Calculated properties

| Crystal | Space group | Case | Method | Computed smallest direct gap [eV] |
|---|---|---|---|---|
| orthorhombic Al4GaN5 | #71 | -3.6% biaxial strain in the (001) plane | HSE06 | 4.453 |
| trigonal CsK2ScP2O8 | #164 | -2.4% uniaxial strain along [11-20] | r2SCAN | 5.001 |